Simulation summary

compound, space group, experiment, theory, E_f [eV/atom]
post-perovskite MgGeO3, Cmcm, MgGeO3 (phase not stated): formation enthalpy -1208.3 kJ/mol (298 K), MACE-MPA-0 (machine-learned potential), -2.14